Calculated properties

Compound; Space group; System; Functional; Remark; Energy of formation [eV per atom]; experimental value
Ba2 O6 Sn1 Ti1; P4mm; initialized in the P4mm phase; r2SCAN; -; -2.98; -
Ba3HfTi2O9; P-3m1; -; MACE-MPA-0 (machine-learned potential); -; -3.32; -
N3 Nb1 Ti2; P-3m1; -; PBEsol; -; -1.68; -
Hf3 La4 O12; R-3; -; TPSS; doubtful: it includes the strain energy of another functional's geometry; -3.58; -
BaS3; P-421m; -; SCAN; doubtful: it includes the strain energy of another functional's geometry; -1.30; -
S4 Ti1 Zr1; P-4m2; -; SevenNet-0 (machine-learned potential); doubtful; -1.20; -
Bi1 Sb1 Se4; Cmmm; -; PW91; doubtful: it includes the strain energy of another functional's geometry; 0.02; -
BaCaZr2O6; Amm2; -; PBE; -; -3.23; -
Hf3Ti3NiAl2; Amm2; -; PBEsol; -; -0.29; -
VMoSi4; Cmmm; -; RPBE; doubtful: it includes the strain energy of another functional's geometry; -0.41; -
Sc2SeTe2; R-3m; -; r²SCAN+rVV10; doubtful: it includes the strain energy of another functional's geometry; -1.54; -
Ag1 F1 O1 Pb1; P4/nmm; -; PBE; -; -0.96; -
Cu3 Ni3 Sn2; R-3m; -; LDA; doubtful: it includes the strain energy of another functional's geometry; 0.03; -
Ga2 In2 Se3 Te1; P3m1; -; PET-OMat-S+D3(BJ) (machine-learned potential); -; -0.42; -
B1 N1 S2 Zr4; P-3m1; -; PBEsol; -; -1.59; -
Si2 Ta1 Ti1; P-6m2; -; PET-OMAD-S (machine-learned potential); -; -0.47; -
NaZnSb; P4/nmm; -; PBEsol; -; -0.28; -
C3 Si1 Sn4; P3m1; -; MACE-MPA-0 (machine-learned potential); -; 1.03; -
Co1 Ir1 Mo1 Ni1; Pmmm; -; PBE; -; -0.07; -
Mo3 O12 W1; Pm; -; WC; doubtful: it includes the strain energy of another functional's geometry; -2.09; -
As1 Li1 Pb1; P42/mmc; -; PBEsol; -; -0.17; -
Mo3 Nb1 Ta1 Ti1; Cmm2; -; r2SCAN; -; -0.08; -
wurtzite CdS; -; -; PET-MAD-S 1.6 (machine-learned potential); -; -0.83; formation enthalpy = -0.748 eV/atom (α, wurtzite, 298 K)
Re1 Se4 W1; P-6m2; -; rev-vdW-DF2; -; -0.31; -
B2NAs; P-3m1; -; rVV10; -; 0.05; -
Hf2 Ni4 Si7 Ti2; I4/mmm; -; PBE; -; -0.72; -
Ba1 Hf1 O6 Sr1 Ti1; F-43m; -; LDA; -; -3.76; -
InNbO4; Cmmm; -; LDA; -; -2.52; -
Mo1 O4 Te1; Cmmm; -; PBEsol; -; -1.34; -
Cl2 I2 Ta1; Immm; -; PET-OMat-S+D3(BJ) (machine-learned potential); -; -1.21; -
Cd1 O6 Rb2 Se2; R-3m; -; MACE-MPA-0 (machine-learned potential); -; -1.42; -
TiTaRu2; P4/mmm; -; r2SCAN; -; -0.60; -